Crystal; Space group; Case; Theory; DOS within ~0.4 eV of E_F [states/eV per atom]; Spin polarisation of the electronic states near the Fermi level [%]; net magnetic moment of the simulation cell (spin only) [μ_B]; Maximum local spin moment [μ_B]
Co3AsO8; R-3m; neutral Vac_As defect, 48-atom host supercell; r²SCAN; 0.321; -88.70; 13; 0.689